{"compound": "NiRhSn₄ (201) surface", "space_group": "P4/mmm, no. 123", "system": "no spin", "method": "r²SCAN", "γ_surf [J/m²]": 0.81}
{"compound": "CoRu₃ (101̄1) surface", "space_group": "P6̄m2, no. 187", "method": "r²SCAN", "γ_surf [J/m²]": 2.88}
{"compound": "Hf2ZrSi2", "space_group": "P4/mbm", "system": "(310) surface", "method": "r²SCAN", "γ_surf [J/m²]": 2.23}
{"compound": "orthorhombic La2CoO4", "space_group": "Cmce", "system": "(001) surface", "method": "r²SCAN", "γ_surf [J/m²]": 0.98}
{"compound": "La₃ZnO₆ (131) surface", "space_group": "Cmc2₁, no. 36", "method": "r²SCAN", "γ_surf [J/m²]": 0.77}
{"compound": "RbAuSn₃ (001) surface", "space_group": "I4mm, no. 107", "method": "r²SCAN", "γ_surf [J/m²]": 0.42}
{"compound": "Mg16Sn8Ge8SbP31", "space_group": "P1", "system": "(201) surface", "method": "r²SCAN", "γ_surf [J/m²]": 0.81}
{"compound": "Hf₂Ga₃Al (010) surface", "space_group": "Cmmm, no. 65", "method": "r²SCAN", "γ_surf [J/m²]": 1.35}
{"compound": "Ti₃Mo₃B₄ (113) surface", "space_group": "Amm2, no. 38", "method": "r²SCAN", "γ_surf [J/m²]": 3.23}
{"compound": "Ni₁₂CuGe₃ (114) surface", "space_group": "P4/mmm, no. 123", "method": "r²SCAN", "γ_surf [J/m²]": 1.79}
{"compound": "CoNi₃Si₄ (111) surface", "space_group": "Pm, no. 6", "system": "no spin", "method": "PBEsol", "γ_surf [J/m²]": 2.11}
{"compound": "MgAl₂GeN₄ (110) surface", "space_group": "I4̄2m, no. 121", "method": "r²SCAN", "γ_surf [J/m²]": 2.22}
{"compound": "ZrVFe (311) surface", "space_group": "Amm2, no. 38", "method": "r²SCAN", "γ_surf [J/m²]": 2.32}
{"compound": "BaNb₇O₉ (001) surface", "space_group": "P4/mmm, no. 123", "method": "r²SCAN", "γ_surf [J/m²]": 1.10}
{"compound": "Sc₆NiSb₂ (101̄0) surface", "space_group": "P6̄2m, no. 189", "method": "r²SCAN", "γ_surf [J/m²]": 1.12}
{"compound": "DyRh₂P₂ (101) surface", "space_group": "P4/nmm, no. 129", "method": "r²SCAN", "γ_surf [J/m²]": 1.21}
{"compound": "YCu", "space_group": "Pm-3m", "system": "(210) surface", "method": "r²SCAN", "γ_surf [J/m²]": 1.38}
{"compound": "chalcopyrite-type BeSiP₂ (110) surface", "method": "r²SCAN", "γ_surf [J/m²]": 1.21}
{"compound": "La₂Ni₃IrGe₄ (113) surface", "space_group": "P4mm, no. 99", "system": "no spin", "method": "r²SCAN", "γ_surf [J/m²]": 1.31}
{"compound": "Bi2O2(SO3)", "space_group": "P1", "system": "(100) surface", "method": "r²SCAN", "γ_surf [J/m²]": 0.47}
{"compound": "Bi₂NiO₆ (100) surface", "space_group": "P4₂/mnm, no. 136", "method": "r2SCAN+U+rVV10", "γ_surf [J/m²]": 1.36}
{"compound": "BiInTe", "space_group": "P-3m1", "system": "(10-10) surface", "method": "r²SCAN", "remark": "perhaps lowered by a distortion", "γ_surf [J/m²]": 0.42}
{"compound": "Ti₆AlC₄ (101) surface", "space_group": "Pmma, no. 51", "method": "r²SCAN", "γ_surf [J/m²]": 2.45}
{"compound": "V₄AlC₃ MAX phase (101̄1) surface", "method": "r²SCAN", "γ_surf [J/m²]": 2.39}